DFT results

At the DFT-r2SCAN level, Zr2Cu3 (P4/nmm) (remark: metallic, and in good metals electrons carry most of the heat) shows a B/G ratio of 2.65, a longitudinal sound velocity of 5.04 km s⁻¹, a shear sound velocity of 2.52 km s⁻¹, a v<sub>m</sub> of 2.83 km s⁻¹, a T<sub>Debye</sub> of 334 K and a theoretical minimum κ<sub>L</sub> of 0.88 W/m·K. Experiment gives Zr2Cu3 (amorphous) a Debye temperature of 230 K (calorimetric).